Simulation summary

gaseous IrHCl, name: chlorohydridoiridium; ωB97M-V//ωB97X-D3(BJ); electronic energy of the quartet relative to the doublet 0.24 eV
nitrided SiO2 film on the polar 4H-SiC surfaces, C atom (bonded to 4 Si at 1.87 to 1.93 Å; 1.9 Å from the defect's centre; 1.3 Å into the 4H-SiC from the interface at the Si face (0001) of 4H-SiC) at a Si dangling bond (backed by three C) (charge 0; spin moment 1 μB; 0.7 Å into the 4H-SiC from the interface at the Si face (0001) of 4H-SiC) in a stack; HSE06 ΔSCF (remark: atoms' shifts narrowly missed their lab check; one small model of the interface; the mean of any spin-split line); core-level C 1s binding-energy shift (relative to the same atom without the defect) 0.04 eV
hydroxylated monoclinic HfO2(-111) with terminal and bridging OH densities of 2.3 and 2.3 nm⁻² respectively, band of the bend of OH bonded to two Hf (the lower in wavenumber of 2 such; 2 modes per cell) at the reacting site before the step O-H* + Hf(OMe)4 → O-Hf(OMe)3* + MeOH, slab model with a cell area of 1.3 nm²; GGA-PBEsol (remark: such values missed their lab check in r2SCAN+rVV10); harmonic wavenumber (intensity-weighted mean) 1015 cm-1
(101)-oriented α-cristobalite SiO2 with a single-silanol surface concentration of 4.9 × 10¹⁴ cm⁻², C atom (in C2H7OSi; bonded to 3 H and Si; one of 2 alike) of the adsorbed product of the step O-SiMe2(NMe2)* + H2O → O-SiMe2(OH)* + HNMe2 (earlier: SiMe2(NMe2)2 binds at O-H and loses NMe2 as HNMe2), surface coverage 0.61 nm⁻²; HSE06 ΔSCF on r²SCAN+rVV10 geometries (remark: its lab check passed, but had no case like this; the product may have lower forms); core-level C 1s binding energy (from the vacuum level of the adsorbate-free surface, calibrated to one measured line) 289.96 eV
a free-standing (010) film of 6 cation layers cut from polar orthorhombic (Pca21) ZrO2, polar axis c, with 3 H2O taken up on each face per 27 Å² cell; HSE06 on r²SCAN+rVV10 geometries (remark: the same calculation in r2SCAN+rVV10 missed its lab check); surface energy (mean of both faces, relative to the crystal and free H2O at 0 K) -0.33 J/m²; energy change from the bare film (per H2O taken up, negative if favorable) -1.158 eV
InGaZnO4 (amorphous, low density, 5.24 g/cm³), H atom (neighbours Zn at 1.74 Å (which has 4 O); nearest O at 2.22 and 2.39 Å) with the most spin in its sphere at interstitial H (charge 0; as H on metal; nearest metals Zn at 1.7 Å, Zn at 2.3 Å, Zn at 2.9 Å, Ga at 3.1 Å and In at 3.4 Å); LAK on r²SCAN geometries (remark: a learned potential made the glass; this form is never the stable one in HSE06); net s spin on the atom (in its PAW sphere) 0.273 electrons
elementary step *SiH4 + *Cl → *SiH3 + *HCl on the Si-terminated (011) surface of PtSi (b < a < c setting); optB88-vdW//rev-vdW-DF2 (remark: the same calculation in rev-vdW-DF2 missed its lab check; a lower path, on which other bonds change too, may exist); activation barrier from the separately adsorbed reactants 1.54 eV
reaction Mo((CH3)3CN)2(N(CH3)2)2* → Mo((CH3)3CN)(N(CH3)2)2* + (CH3)3CN* on Mo(110) precovered with 9.1 O per nm², periodic surface cell of 1.75 square nanometres; harmonic transition-state theory on r²SCAN+rVV10//rev-vdW-DF2 (remark: the same calculation in rev-vdW-DF2 missed its lab check on clean surfaces' barriers; the layer rearranges into a higher form than its reference, and a lower one may exist); log10 of the forward rate constant in s⁻¹ (200 °C) 9.3; log10 of the forward rate constant in s⁻¹ (300 °C) 10.0; log10 of the forward rate constant in s⁻¹ (400 °C) 10.5
gas-phase oxidative-addition pathway from Rh(CH2CHCH2)(CO)2 + H2O to RhH(CH2CHCH2)(OH)(CO)2; PBE0-D3(BJ)//ωB97X-D3(BJ) (remark: the same calculation in ωB97M-V missed its lab check on activation energies); activation enthalpy at 298 K (from separated reactants, singlet path) 173.9 kJ/mol
wurtzite GaN with Mg on 16.7% of the cation sites and Zr on 16.7% of the cation sites, (0001) film at +2% biaxial strain, one quasi-random Ga32Mg8Zr8N48 cell; r²SCAN+rVV10; mean Bader charge of Ga 1.64 e; mean Bader charge of Mg 1.70 e; mean Bader charge of Zr 2.31 e; mean Bader charge of N -1.76 e
amorphous In-Ga oxide (In:Ga = 1:5), Ga atom (bonded to 6 O; 3.35 Å from the defect) at interstitial H (charge +1; as a hydroxyl; nearest metals In at 2.4 Å, Ga at 2.5 Å, In at 2.6 Å, Ga at 3.0 Å and Ga at 3.4 Å); r²SCAN (remark: such values missed their lab check; a learned potential made the glass); quadrupole coupling C_Q of ⁷¹Ga -10.9 MHz; field-gradient asymmetry η 0.55
SrHfO3 perovskite containing 1 hafnium vacancy and 2 oxygen vacancies per 8 formula units, minimum-energy configuration among those examined, symmetry P1, at zero applied stress; r²SCAN+rVV10 (remark: not checked against measurements); mean bond length of Sr 2.651 Å; shortest bond of Sr 2.428 Å; effective coordination number of Sr 7.2; largest displacement of Sr from its ideal site 0.75 Å; mean bond length of Hf 2.057 Å; shortest bond of Hf 1.878 Å
amorphous In-Ga-Zn-O (In:Ga:Zn = 5:1:6), O atom (bonded to 1 In, 1 Ga and 1 Zn; 3.07 Å from the defect) at an O vacancy (charge 0; the missing O was bonded to 1 In, 1 Ga and 2 Zn; nearest metals Ga at 1.7 Å, In at 1.8 Å, Zn at 1.9 Å, Zn at 2.8 Å and Zn at 2.9 Å); LAK on r²SCAN geometries (remark: such values missed their lab check; a learned potential made the glass); quadrupole coupling C_Q of ¹⁷O 4.16 MHz
electron-induced cleavage of a free Cu(OH)2 molecule into neutral Cu(OH), the OH⁺ fragment ion and 2 outgoing electrons; r²SCAN-D4//ωB97X-D3(BJ) (remark: not checked against measurements; the double hybrid and the other functionals disagree); thermochemical threshold energy at 0 K 16.44 eV
gas-phase dissociative ionization e⁻ + AsH(vinyl) → As(vinyl)⁺ + H + 2 e⁻; PBE0-D3(BJ)//ωB97X-D3(BJ) (remark: not checked against measurements); thermochemical threshold energy at 0 K 11.15 eV
initially bare α-MoO3(010), after replacing 10.8 O per nm² by 2 F each, reaction O(surface) + F2(g) → 2 F(surface) + 1/2 O2(g), 1.29 nm² cell; rev-vdW-DF2//r²SCAN+rVV10 (remark: not checked against measurements; a rebuilt layer, which a real surface needn't reach; the slab may be too thin); mean reaction energy (from zero up to this coverage) -3.39 eV
a-C:H (36% H) containing one added Mo atom, defect charge 0, energetically preferred site of each cell, arithmetic mean over cells; r²SCAN (remark: not checked against measurements; the glass is a bond-switching model; an electronic state is unsure); solution energy (against bulk Mo) 2.13 eV; solution energy (against a free Mo atom) -3.49 eV
Rh(111) surface carrying 16.1 adsorbed hydrogen atoms per nm², with no termination before adsorption, reaction 1/2 H2(g) → H(surface), in-plane supercell area: 0.75 nm2; rev-vdW-DF2//r²SCAN+rVV10 (remark: r2SCAN+rVV10 missed its lab check; r2SCAN+rVV10's magnetism here may be an artefact); mean reaction energy (from zero up to this coverage) -0.48 eV; mean reaction energy (from 12.1 per nm² up to this coverage) -0.42 eV
reaction 2 RuCl4(g) + 7 SiH4(g) → Ru2Si3(s) + 4 SiCl2(g) + 14 H2(g); RPBE//rev-vdW-DF2 (remark: this method missed its lab check, putting depositions too far uphill); electronic reaction energy -6.77 eV; reaction free energy with each gas at 1 bar (200 °C) -12.23 eV; reaction free energy with each gas at 1 bar (300 °C) -13.25 eV; reaction free energy with each gas at 1 bar (400 °C) -14.29 eV
[Co(C2H3O2)(OH)(H2O)4] dissolved in water, octahedral, quartet, ligand bound by 1 carboxyl O; ligand, in any protonation state: acetate; B3LYP-D4/C-PCM with no outer waters; highest harmonic wavenumber 3834 cm-1
gaseous Ta(NEt2)2, name: bis(diethylamido)tantalum; ωB97X-D3(BJ); Ta-N distance (center to ligand) 1.945 Å; N-Ta-N angle 133 degrees
amorphous In-Ga-O with In:Ga = 3:1, O atom (neighbours In at 2.06 Å (which has 5 O), In at 2.07 Å (5 O), In at 2.14 Å (5 O); 1.8 Å from the defect) at an O vacancy holding one H (charge 0; as H on metal; the missing O was bonded to 4 In; nearest metals In at 1.9 Å, In at 2.0 Å, In at 2.4 Å, In at 3.8 Å and In at 3.8 Å); LAK on r²SCAN geometries (remark: a learned potential made the glass; it may ionize in a larger cell; this form is never the stable one in HSE06); net s spin on the atom (in its PAW sphere) 0.006 electrons; net p spin on the atom (in its PAW sphere) 0.035 electrons
Al-for-Co substitution at the Σ11 (113)[1-10] symmetric tilt grain boundary in cubic fluorite-type CoSi2, area per solute atom of 0.94 nm²; RPBE (remark: not checked against measurements; the fracture surfaces are metastable); Rice-Wang change in the work of separation per solute atom (negative if embrittling) (solute left where the cleavage finds it) -1.05 eV
the gas-phase dissociative electron attachment e⁻ + InMe(NH3) → InMe⁻ + NH3; PBE0-D3(BJ)//ωB97X-D3(BJ) (remark: not checked against measurements); thermochemical threshold energy at 0 K 0.12 eV